PBEsol ΔSCF on r²SCAN+rVV10 geometries gives a C atom (bonded to O and 2 C; one of 2 alike) of intact adsorbed acetylacetone (enol) on aminated m-HfO₂(001) (3.8 μ-NH₂ nm⁻², 3.8 μ-OH nm⁻²) (adsorbed at an areal density of 0.95/nm²) (remark: its lab check passed, but had no case like this; the surface is metastable, as it has a lower form; at best metastable, as a reacted form is lower; less sure, as electrons probably drifted into a level that the hole pulls down) a core-level C 1s binding energy (from the vacuum level of the adsorbate-free surface, calibrated to one measured line) of 292.26 eV.

r²SCAN+rVV10 predicts that the ligand transfer F* + Htfac → tfac* + HF (tfac = trifluoroacetylacetonate), which hands tfac to a top Si atom (originally bonded to 3 O and 1 F) on α-cristobalite SiO₂(101) with an F coverage of 4.9 nm⁻² (1.63 nm² surface cell) (remark: not checked against measurements; the product has a lower form) has a reaction energy (from the separated reactants to the separated products) of 0.99 eV and a desorption energy of the gaseous product of 0.35 eV.